DFT results

the gas-phase abstraction Si(CH3)3(N(CH3)2) + Br → Si(CH2)(CH3)2(N(CH3)2) + HBr was studied in collision-limit rate theory on PW6B95-D3(BJ)//ωB97X-D3(BJ) (remark: no saddle was found, and the real rate may be far lower), where its log10 k_∞ at 100 °C (upper limit, k_∞ in cm³ molecule⁻¹ s⁻¹) equals -16.1, its log10 k_∞ at 200 °C (upper limit, k_∞ in cm³ molecule⁻¹ s⁻¹) equals -14.3, its log10 k_∞ at 300 °C (upper limit, k_∞ in cm³ molecule⁻¹ s⁻¹) equals -13.1 and its log10 k_∞ at 400 °C (upper limit, k_∞ in cm³ molecule⁻¹ s⁻¹) equals -12.3. gas-phase ligand exchange between Ti(CH3)3Br and Al(CH3)3 to form Ti(CH3)4 and Al(CH3)2Br was studied in collision-limit rate theory on ωB97M-V//ωB97X-D3(BJ) (remark: not checked against measurements; no saddle was found, and the real rate may be far lower), where its log10 k_∞ at 100 °C (upper limit, k_∞ in cm³ molecule⁻¹ s⁻¹) equals -13.7, its log10 k_∞ at 200 °C (upper limit, k_∞ in cm³ molecule⁻¹ s⁻¹) equals -12.8, its log10 k_∞ at 300 °C (upper limit, k_∞ in cm³ molecule⁻¹ s⁻¹) equals -12.1 and its log10 k_∞ at 400 °C (upper limit, k_∞ in cm³ molecule⁻¹ s⁻¹) equals -11.7. Within collision-limit rate theory on r2SCAN-D4//ωB97X-D3(BJ), the gas-phase protolysis Cu(acac)2 + (CH3)3CNH2 → Cu((CH3)3CNH)(acac) + Hacac (Hacac: acetylacetone (enol), acac: acetylacetonate) (remark: the same calculation in ωB97M-V missed its lab check on rates; no saddle was found, and the real rate may be far lower) is found to have a log10 k_∞ at 100 °C (upper limit, k_∞ in cm³ molecule⁻¹ s⁻¹) of -20.1, a log10 k_∞ at 200 °C (upper limit, k_∞ in cm³ molecule⁻¹ s⁻¹) of -17.6, a log10 k_∞ at 300 °C (upper limit, k_∞ in cm³ molecule⁻¹ s⁻¹) of -16.0 and a log10 k_∞ at 400 °C (upper limit, k_∞ in cm³ molecule⁻¹ s⁻¹) of -14.9. Within collision-limit rate theory on PW6B95-D3(BJ)//ωB97X-D3(BJ), the homogeneous gas-phase protolytic reaction between RhClF2 and HF producing RhF3 and HCl (remark: the same calculation in ωB97M-V missed its lab check on rates; no saddle was found, and the real rate may be far lower) is found to have a log10 k_∞ at 100 °C (upper limit, k_∞ in cm³ molecule⁻¹ s⁻¹) of -21.5, a log10 k_∞ at 200 °C (upper limit, k_∞ in cm³ molecule⁻¹ s⁻¹) of -18.8, a log10 k_∞ at 300 °C (upper limit, k_∞ in cm³ molecule⁻¹ s⁻¹) of -17.1 and a log10 k_∞ at 400 °C (upper limit, k_∞ in cm³ molecule⁻¹ s⁻¹) of -15.9.